{"compound": "Mn2ReCdGe2", "space_group": "Cccm", "method": "PBEsol", "magnetic moment [μB per atom]": 0.70}
{"compound": "AsFeO₄", "space_group": "Pmn2₁", "system": "germanium dopant on an iron site (Ge_Fe), 1 out of 4", "method": "PBEsol", "remark": "not the ground state", "lattice constant a [Å]": 5.773, "lattice constant b [Å]": 4.890, "lattice constant c [Å]": 4.695, "mean distance from the doped site to its 6 nearest neighbours [Å]": 1.936, "change in volume per atom [%]": -1.321}
{"compound": "Mn2Co3Si", "space_group": "Cmmm", "method": "PBEsol", "formation energy [eV per atom]": -0.27}
{"compound": "Hg₂MgSSe₅Zn₃", "space_group": "Cm", "method": "PET-OMAD-S (machine-learned potential)", "volume [Å³ per atom]": 24.4}